Simulation summary

Calculations on C3H5AuFN (P2_1/m, #11) with rVV10 yield a hole effective mass m_h* harmonically averaged over directions of 2.180 m₀. With HSE, we obtain for AgIn6Sn (P4/mmm, #123) an electronic DOS in a window of about ±0.2 eV centered on the Fermi energy of 0.396 states/eV per atom. Calculations on AgCo5Al6 (Cmmm) with WC yield a net magnetization of 0.17 μ_B/atom. Calculations on Ag2AlH5 (P4/mmm, #123) with optB88-vdW (remark: doubtful: it includes the strain energy of another functional's geometry) yield a formation energy from the elements of 0.43 eV/atom.